DFT results

NiPt2Ru (space group I4/mmm, No. 139); r²SCAN; net magnetization 0.00 μB/atom
ScMnGe2 (space group Pbam); r²SCAN; net magnetization 0.00 μB/atom
F6FeGeNa2 (space group P1, No. 1); r2SCAN+U; net magnetization 0.00 μB/atom
Fe2Ni2O7Sr (space group I4/mmm, No. 139); r2SCAN+U; net magnetization 0.00 μB/atom